Compound & Space group & Functional & States at the Fermi level [per eV per atom] \\
\hline
Au₄Ca₂Zn₅ & Fmmm & r2SCAN meta-GGA & 0.47 \\
HfSe & P6₃/mmc & r2SCAN meta-GGA & 0.28 \\
Ni3Rh2 & Immm & r2SCAN meta-GGA & 0.95 \\
Rb₂SSb₂Sc₂ & I4/mmm & r2SCAN+rVV10 & 0.20 \\
AsLi₂ & P6̄2c & r2SCAN meta-GGA & 0.17 \\
Au₂IrMg₈ & C2/m & r2SCAN meta-GGA & 0.35 \\
Al₅Ni₂ & P6₃/mmc & r2SCAN meta-GGA & 0.40 \\
Nb₇W & I4/mmm & r2SCAN meta-GGA & 1.21 \\
Ag₆Cu₆S₁₂Sb₄Se & I4̄3m & r2SCAN meta-GGA & 0.49 \\
Sc6C2S & P-31m & r2SCAN meta-GGA & 0.70 \\
IrSi₂Ti₈ & C2/m & r2SCAN meta-GGA & 0.95 \\
Ga₂In₂Mg₇ & C2/m & r2SCAN meta-GGA & 0.32 \\
Au₂BaGaMg & I4̄m2 & r2SCAN meta-GGA & 0.47 \\
Ta2P3Se8 & Pbam & r2SCAN+rVV10 & 0.29 \\
CMgSc₂Ti & P4/mmm & r2SCAN meta-GGA & 0.57 \\
AuPd₃Pt₂ & P4/mmm & r2SCAN meta-GGA & 1.29 \\
Ag₂GaY₃ & P3̄m1 & r2SCAN meta-GGA & 0.69 \\
V2Rh9Al & P4/mmm & r2SCAN meta-GGA & 0.64 \\
BaO₆TaTe & P3̄1c & r2SCAN meta-GGA & 0.26 \\
GaSbTi & P4/nmm & r2SCAN meta-GGA & 0.71 \\
Cr3Pt5 & Cmmm & r2SCAN meta-GGA & 0.85 \\
CaScSe₄Y₂ & P2/m & r2SCAN meta-GGA & 0.49 \\
AgBa₂CIr & P4/mmm & r2SCAN meta-GGA & 0.49 \\
AuCuTe₂ & C2/m & r2SCAN+rVV10 & 0.28 \\
SrAgAuGa2 & Imm2 & r2SCAN meta-GGA & 0.33 \\
Ga₄LaY₂ & Immm & r2SCAN meta-GGA & 0.54 \\
Hf2Ti3N4 & P-3m1 & r2SCAN meta-GGA & 0.37 \\
Sc2MgPt4Zn & R-3m & r2SCAN meta-GGA & 0.45 \\
As₇Cu₉Mn₃Pr₂ & P6̄ & r2SCAN meta-GGA & 0.084 \\
AgGaSn & P4/nmm & r2SCAN meta-GGA & 0.36 \\
AlIr₅ & Cmmm & r2SCAN meta-GGA & 0.82 \\
ErAu2 & I4/mmm & r2SCAN meta-GGA & 0.32 \\